{"formula": "CsLiCdO2", "sg": "P3m1", "xc": "r²SCAN", "hole mass (harmonic mean over directions) [m_e]": 1.192}
{"formula": "SnSi5C6", "sg": "P3m1", "case": "-2.4% biaxial strain in the (0001) plane", "xc": "PBEsol", "lowest optical phonon at the zone centre (negative if imaginary) [cm⁻¹]": 89.84, "mean lattice thermal conductivity at 300 K [W/(m K)]": 186.7, "lattice thermal conductivity across the c axis at 300 K [W/(m K)]": 244.9, "mean lattice thermal conductivity at 300 K with a single isotope of each element [W/(m K)]": 232.7}
{"formula": "Zr4CuZn", "sg": "P4/mmm", "case": "on the lattice of Ti4CuZn", "xc": "PBEsol", "density of states within about 0.2 eV of the Fermi level [states/eV per atom]": 0.753}
{"formula": "Cr2MoMn", "sg": "R-3m", "xc": "PBEsol", "remark": "doubtful: a reported test of magnetic order or of stability may not show what is said of it", "largest spin moment on one atom [μB]": 1.226}
{"formula": "ordered Zn0.8Hg0.2Se0.2Te0.8", "sg": "I-4", "xc": "MACE-MPA-0 (machine-learned potential)", "shear modulus (Hill average) [GPa]": 19.00, "Young's modulus (Hill average) [GPa]": 49.73, "elastic constant C11 [GPa]": 63.94, "elastic constant C12 [GPa]": 29.93, "elastic constant C13 [GPa]": 35.99, "elastic constant C33 [GPa]": 58.66}
{"formula": "KSbTe2", "sg": "R3m", "xc": "PBEsol", "remark": "doubtful", "mean electronic relative permittivity": 13.71, "long-wavelength refractive index (mean over directions)": 3.703}
{"formula": "SnCdS2", "sg": "C2", "xc": "PBEsol", "volume [Å³ per atom]": 23.7}
{"formula": "SnBrI3", "sg": "P21", "xc": "rVV10", "energy of formation [eV per atom]": -0.76}
{"formula": "CaCuPN", "sg": "P4/nmm", "xc": "HSE06", "calculated band gap [eV]": 0.00}
{"formula": "SnBr2", "sg": "C2/m", "case": "+1.5% uniaxial strain along [100]", "xc": "rVV10", "lowest optical phonon at the zone centre (negative if imaginary) [cm⁻¹]": 24.67}
{"formula": "InGa2Al3Sb6", "sg": "P3m1", "case": "+2% biaxial strain in the (11-20) plane", "xc": "r²SCAN", "volume [Å³ per atom]": 31.1}
{"formula": "MgY2", "sg": "P4/mmm", "xc": "r²SCAN", "resistivity from phonons at 300 K (in the basal plane) [μΩ cm]": 106.5, "resistivity from phonons at 300 K (along c) [μΩ cm]": 130.5, "electron-phonon coupling constant λ": 0.668, "electrons' mean free path at 300 K [nm]": 1.835}
{"formula": "YTiAl", "sg": "P4/nmm", "xc": "r2SCAN+SOC", "density of states within about 0.2 eV of the Fermi level [states/eV per atom]": 1.075}
{"formula": "LiAgTa2S6", "sg": "R3", "xc": "mTASK", "mean electron mass [electron masses]": 0.51}
{"formula": "WVN2", "sg": "P-6", "xc": "rev-vdW-DF2", "remark": "doubtful: it includes the strain energy of another functional's geometry", "energy of formation [eV per atom]": -0.90}
{"formula": "Pt2Ge3S2Se3", "sg": "R3m", "case": "at 0.5 GPa", "xc": "HSE06", "volume [Å³ per atom]": 19.4}
{"formula": "hcp Au", "sg": "P63/mmc", "xc": "TM", "remark": "doubtful", "mean Fermi velocity [10⁵ m/s]": 13.02}
{"formula": "Nb3W5", "sg": "Im-3m", "xc": "HSE06", "remark": "doubtful: it includes the strain energy of another functional's geometry", "energy of formation [eV per atom]": -0.05}
{"formula": "BeMn3Te4", "sg": "Cm", "xc": "HSEsol", "net moment [μB per atom]": 0.00}
{"formula": "MgTiIrZn", "sg": "F-43m", "xc": "PBEsol", "elastic constant C44 [GPa]": 81.96, "Drude plasma energy (mean over directions) [eV]": 3.920, "resistivity times mean free path, ρλ (mean over directions) [10⁻¹⁶ Ω m²]": 10.99, "Poisson's ratio (Hill average)": 0.346, "longitudinal speed of sound in a polycrystal [km/s]": 4.832, "transverse speed of sound in a polycrystal [km/s]": 2.347}
{"formula": "CsScS2", "sg": "R-3m", "xc": "r2SCAN+rVV10", "volume [Å³ per atom]": 25.5}
{"formula": "Mg2ZnCdSe4", "sg": "I-4", "xc": "PBEsol", "energy of formation [eV per atom]": -0.91}
{"formula": "stannite copper cadmium tin selenide", "xc": "HSE06", "calculated band gap [eV]": 0.72, "experimental value": "band gap 0.89 eV (tetragonal)"}
{"formula": "SnSe", "sg": "Fmm2", "case": "at 4 GPa", "xc": "rVV10", "density of states within about 0.2 eV of the Fermi level [states/eV per atom]": 0.203, "mean Fermi velocity [10⁵ m/s]": 5.156}